With PBEsol+DMFT, we obtain for Ti3Pt2NiGe3 in Imm2 a largest lasting moment of a d shell in the paramagnet of 0.037 μB and a largest instantaneous moment of a d shell of 1.593 μB.
Calculations on Co2Sb2TeS in P21 with MACE-MPA-0 (machine-learned potential) yield a volume of 19.2 Å³ per atom.
With r2SCAN, we obtain for a neutral Zn-on-Y antisite in Mg3Y3IrZn2 in P31m (27-atom cell, from the pure elements) a formation energy of 1.45 eV.
Calculations on a (001)-oriented RbZnI3 surface in C2/m (17.5 Å slab) with HSEsol yield an ionization potential of 6.61 eV.
With r2SCAN, we obtain for a (100)-oriented ScHfTi2Sb2 surface in I4mm (7.9 Å slab) a theoretical band gap of 0.00 eV.
With r2SCAN, we obtain for the (010) surface of Hg3Se2Te in Cc (20.0 Å film) an ionization potential of 5.25 eV.
With rev-vdW-DF2, we obtain for a neutral selenium-on-tellurium antisite defect (next to 1 Cd and 3 Hg) in Cd2Hg4Se3Te3 in Cm (36-atom supercell, referenced to the pure elements) a formation energy of 0.01 eV.
Calculations on HfZrCuSi4 in Cmcm with PBEsol (remark: without LO-TO splitting) yield a highest zone-center phonon frequency of 432 cm⁻¹.
With PBEsol, we obtain for a neutral Pd vacancy (site 4 of 4) in Y2TiPd9 in P4/mmm (24-atom cell, from the pure elements) a formation energy of 1.93 eV.
Calculations on TiAl in R-3m with r2SCAN yield a volume of 16.8 Å³ per atom.
With PBEsol, we obtain for MnCu2Ga in P4/mmm a density of states within about 0.4 eV of the Fermi level of 0.436 states/eV per atom and a largest spin moment on one atom of 2.856 μB.
With LDA, we obtain for a two-dimensional (2D) nanosheet of ordered Sn0.5Ge0.5Se in P21/c (thickness 1 layer) an ionization potential of 4.82 eV.
Calculations on ThOI2 in R3m with HSE06+D3(BJ) yield a theoretical smallest direct gap of 2.405 eV.
Calculations on substitutional silver on the iridium site (site 1 of 3) in La2Ir4RhGe3 in C222 (1 out of 12) with r2SCAN yield a substitution energy of 1.65 eV.
With SCAN, we obtain for Lu substituting for Nb in A15 Nb3Al in Pm-3n (16.7% Lu) a density of states within about 0.4 eV of the Fermi level of 1.110 states/eV per atom.
With SevenNet-0 (machine-learned potential), we obtain for substitutional aluminum on the germanium site (6-fold site) in EuCoGe3 in I4mm (1 out of 15) a substitution energy of -0.11 eV.